Calculated properties

When C on O's site next to W on Hf's site in HfZrO4 [Pc] (an ordered alloy, in its lowest form at each charge) is calculated with HSE06 (remark: the supercell may bias an open shell's anisotropy; its two charges lie on unlike sites or axes; it may have changed its form; not checked against measurements), the defect level E(0/-1) − Ev, (001) biaxial strain of +2% is 4.148 eV.